Task: estimate the HSE06-D3(BJ)//r2SCAN+rVV10 result for a neutral Ge atom on Si's site in hydrogen-terminated 4H-SiC(0001̄) surface (slab area 0.98 nm² per cell) (remark: its k-points omit Γ, so the gap may be too wide).
Answer: computed gap of the thin slab with its surface states (with Ge in the second atomic layer) 3.71 eV, highest occupied level of the slab (with Ge in the second atomic layer, relative to vacuum) -4.49 eV, lowest unoccupied level of the slab (with Ge in the second atomic layer, relative to vacuum) -0.78 eV, computed gap of the thin slab with its surface states (with Ge in the fourth atomic layer) 3.72 eV, highest occupied level of the slab (with Ge in the fourth atomic layer, relative to vacuum) -4.49 eV and lowest unoccupied level of the slab (with Ge in the fourth atomic layer, relative to vacuum) -0.78 eV